compound, space group, case, method, remark, result
Ti3SnC, "Pm-3m, No. 221", -, SG4, -, mean atomic volume 14.8 A^3/atom
MgCd2ZnS4, Pm, -, DFT (r2SCAN), -, formation energy per atom -1.06 eV per atom
InGeSb, "R-3m, No. 166", -, DFT (r2SCAN), -, mass per unit volume 5.494 g cm⁻³; average nearest-neighbour interatomic distance 2.693 Å; lattice parameter along the a axis 4.413 Å; c 33.24 Å; mean bond length between the In site and its 4 nearest neighbours 2.798 Å
AlBAs2, "P-4m2, No. 115", +0.75% biaxial strain in the (001) plane, hybrid DFT (HSE06), -, minimum optical phonon frequency ω_min at the Γ point (imaginary modes negative) 83.37 cm-1
TaF4, "I4/mmm, No. 139", "-3% biaxial strain in the (001) plane, other dimensions held", r2SCAN+D3(BJ), -, average nearest-neighbour interatomic distance 1.926 Å; shortest F–X distance (X in the first shell) 1.896 Å; d_max from F to its first coordination shell 1.971 Å
InFeCl6, "P-1, No. 2", -, hybrid DFT (HSE06), -, mass per unit volume 3.380 g cm⁻³; average nearest-neighbour interatomic distance 2.413 Å; lattice parameter along the a axis 6.230 Å; b-axis length 6.230 Å; c 6.659 Å; mean bond length between the Cl site and its 2 nearest neighbours 2.468 Å
Hf2ZrN2, "R-3m, No. 166", -, DFT (r2SCAN), -, mean atomic volume 14.1 A^3/atom
Al3BP3Sb, "P3m1, No. 156", -, DFT (r2SCAN), -, mean atomic volume 20.2 A^3/atom
Li2BaHfO4, "I-42m, No. 121", -, PBEsol+U, -, mean atomic volume 13.7 A^3/atom
CsLuO2, P63/mmc, -, MACE-MPA-0 (machine-learned potential), -, minimum optical phonon frequency ω_min at the Γ point (imaginary modes negative) 38.22 cm-1
ordered BaZn0.5Cd0.5Sn, "C2/m, No. 12", -, DFT (r2SCAN), doubtful: the cell and its end members may not have kept one structure, ΔE_mix vs. P63/mmc BaZnSn and P63/mmc BaCdSn 4.906 meV per atom
GaAl2N3, "P63mc, No. 186", +1% biaxial strain in the (0001) plane, DFT (r2SCAN), -, lattice parameter along the a axis 3.163 Å; c 15.10 Å; mass per unit volume 4.208 g cm⁻³; average nearest-neighbour interatomic distance 1.906 Å; shortest Al–X distance (X in the first shell) 1.896 Å; d_max from Al to its first coordination shell 1.913 Å